First-principles data

r2SCAN gives cubic Al4PN3 (space group Pm-3m) (remark: doubtful) a formation enthalpy of -0.65 eV atom⁻¹.
PBEsol predicts that a (10-11) slab of rhombohedral Zr3O2 (zirconium oxide) (space group R-3c) (d_slab = 13.8 Å) has a DOS within ~0.2 eV of EF of 0.490 states/eV per atom.
PBEsol gives monoclinic Cu4Ag2As2Se3S5 (space group Cm) a formation enthalpy of -0.15 eV atom⁻¹.
SevenNet-l3i5 (machine-learned potential) predicts that orthorhombic Y-Ti-Pd compound YTiPd6 (space group Pmm2) has a volume of 16.7 A^3/atom.